Simulation summary

At the DFT (LDA) level, V3NbRu2 in P4/mmm shows a ΔHf of -0.18 eV per atom.

At the DFT-HSE06 level, BaCaH2O2At2 in Cm shows a ΔHf of -1.99 eV per atom.

At the DFT-r2SCAN level, Al2 C1 Te1 in I-42d shows a ΔHf of -0.29 eV per atom.

At the DFT-r2SCAN level, intermetallic Zn2Ga in P-3m1 shows a ΔHf of 0.06 eV per atom.

At the vdW-DF2 level, Sr3Zn2O5 in Immm shows a ΔHf of -2.67 eV per atom.

According to AM05, B2 Pb1 S6 Zr1 in R-3 (remark: doubtful: it includes the strain energy of another functional's geometry) has a ΔHf of -0.62 eV per atom.

At the DFT-r2SCAN level, MgCd3HgSe5 (magnesium cadmium mercury selenide) in R3m shows a ΔHf of -0.80 eV per atom.

At the PET-OMat-S (machine-learned potential) level, As1 Ga2 Sb5 Sn2 Zn2 in C2 shows a ΔHf of -0.07 eV per atom.

According to DFT (LDA), intermetallic Al3Au4Sn in Im-3m (remark: doubtful: it includes the strain energy of another functional's geometry) has a ΔHf of -0.13 eV per atom.

According to DFT-PBEsol, Li4CuSi (lithium copper silicide) in P4/mmm has a ΔHf of 0.19 eV per atom.

At the DFT-PBEsol level, MgCdZn3Se5 in Imm2 shows a ΔHf of -0.74 eV per atom.

At the DFT (LDA) level, Ba1 La2 Si4 Sr1 Zn4 in C2/m (remark: doubtful: it includes the strain energy of another functional's geometry) shows a ΔHf of -0.54 eV per atom.